[MS2] half-Heusler ZrPdGe [F-43m, #216], hafnium substituting for zirconium (Hf_Zr), 1 in 8 (remark: doubtful: it includes the strain energy of another functional's geometry): energy of substitution = 0.23 eV
[GGA-PBEsol] orthorhombic Pd6NiAl2 [Fmmm, #69], (010) surface plane, 10.3 Å film: surface energy = 1.67 J m-2
[r²SCAN] trigonal Ir2Rh7 [P-31m, #162], nickel substituting for iridium (Ni_Ir), 1 in 6: unit-cell edge length a = 4.652 Å, cell length c = 6.583 Å, doped-site bond distance d_avg, averaged over the 12 nearest neighbours = 2.679 Å, relative change in volume per atom = -0.808 %
[GGA-PBEsol] YGa3Al2 [P-3m1], neutral Ga vacancy (10-fold site), 36-atom cell, from the pure elements (remark: doubtful): energy of formation = 1.64 eV
[HSE12s] Cu5Si [P-62m], (10-10) surface, 3.8 Å film: workfunction = 3.86 eV
[r²SCAN] monoclinic TiHf5C5N [P2/m, #10], neutral native nitrogen interstitial (N_i), 24-atom cell: average DOS within approximately ±0.4 eV of the Fermi level = 0.203 states/eV per atom
[HSE] rhombohedral CaNi4O8 [R-3m, #166], antimony substituting for nickel (Sb_Ni) (site 1 of 2), 25% Sb: total magnetic moment per cell = 3 μ_B, highest spin magnetic moment among all atomic sites = 0.907 μ_B
[r²SCAN] rhombohedral Ru4Co [R-3m, #166] (remark: doubtful): volume per atom = 13.2 Å³/atom
[HSE] Sr6ZrO8 [Fm-3m]: calculated widest gap in the density of states around EF = 5.277 eV, calculated ε(lowest unoccupied) − ε(highest occupied) = 5.277 eV
[HISS] AgInSn3 [C2/m], (001) surface, 11.6 Å film (remark: doubtful: it includes the strain energy of another functional's geometry): surface energy = 0.43 J m-2
[r2SCAN+D3(BJ)-ATM] orthorhombic copper zinc silicon selenide [Pmn21, #31], bismuth substituting for selenium (Bi_Se) (site 3 of 3), 1 in 16: total magnetic moment per cell = 1 μ_B, highest spin magnetic moment among all atomic sites = 0.182 μ_B
[r²SCAN] trigonal Zr6PtGe2 [P31m, #157], neutral native platinum interstitial (Pt_i), 27-atom cell: average DOS within approximately ±0.4 eV of the Fermi level = 0.807 states/eV per atom